amorphous In-Ga-Zn-O (In:Ga:Zn = 1:2:1), Ga atom (bonded to 4 O; to 5 O without the defect; 2.37 Å from the defect) at an O vacancy holding one H (charge +1; as H on metal; the missing O was bonded to 1 In, 2 Ga and 1 Zn; nearest metals Zn at 1.9 Å, In at 2.0 Å, Ga at 2.4 Å, Ga at 2.9 Å and Ga at 3.2 Å) | r2SCAN (remark: such values missed their lab check; a learned potential made the glass; includes a lasting rearrangement of the glass) | ⁷¹Ga quadrupole coupling C_Q (eQV_zz/h): 23.8 MHz | electric field gradient asymmetry parameter: 0.44
InGaZnO4 (amorphous), Ga atom (bonded to 5 O; 1.98 Å from the defect) at an O vacancy (charge +2; the missing O was bonded to 1 In, 1 Ga and 2 Zn; nearest metals Ga at 2.0 Å, Zn at 2.1 Å, Zn at 2.2 Å, In at 2.4 Å and Ga at 3.5 Å) | HSE06 on r2SCAN geometries (remark: such values missed their lab check; a learned potential made the glass) | ⁷¹Ga quadrupole coupling C_Q (eQV_zz/h): -11.7 MHz